ligand-transfer intermediate in the gas-phase reaction TaH2Cl3 + BH3 → TaH3Cl2 + BH2Cl, singlet state, old and new bonds both present | ωB97X-D3(BJ) | ΔS with respect to the free reactants at 298 K and 1 bar: -159.1 J/(mol K) | length of the extra tantalum-boron bond connecting the two reaction partners: 2.33 Å | Ta–B Mayer BO (additional inter-reactant bond): 0.39 | length of the extra tantalum-hydrogen bond connecting the two reaction partners: 2.02 Å | Ta–H Mayer BO (additional inter-reactant bond): 0.31 | sum of Hirshfeld atomic charges Σq over the fragment from reactant 1: 0.06 e
SiO2(101) surface (α-cristobalite) bearing 4.9 OH/nm² as single silanols, reaction O-Ni(dmap)* + H2O → O-Ni(OH)* + Hdmap (co-reactant's ligand exchange; following O-H* + Ni(dmap)2 → O-Ni(dmap)* + Hdmap; the grafted Ni is bonded to one O of the surface; dmap = 1-dimethylamino-2-propoxo), slab model with a 1.63 nm² lateral cell | r²SCAN+rVV10 (remark: the reference surface isn't in its lowest form; the reference surface relaxed to a lower form) | formed Ni-O bond length in the final state (FS): 1.81 Å
Si2Cl6* on Ni–Si-terminated NiSi(111) with 1.9 preadsorbed Cp groups per nm², slab area 1.54 × 10⁻¹⁴ cm² per cell | optB88-vdW//rev-vdW-DF2 (remark: the same calculation in rev-vdW-DF2 missed its lab check on clean surfaces) | adsorption energy, with more negative values meaning stronger binding: -0.96 eV
a single Mn adatom on Ag(110) | transition-state theory on PBEsol with r²SCAN+rVV10's prefactor (remark: the same calculation in r2SCAN+rVV10 missed its lab check on barriers; the prefactor is assumed, and may be tenfold off) | per-path rate constant for adatom exchange with a surface atom at 25 °C: 9.3e+08 s⁻¹ | per-path rate constant for adatom exchange with a surface atom at 100 °C: 4.3e+09 s⁻¹ | per-path rate constant for adatom exchange with a surface atom at 250 °C: 2.4e+10 s⁻¹ | per-path rate constant for adatom exchange with a surface atom at 400 °C: 6.4e+10 s⁻¹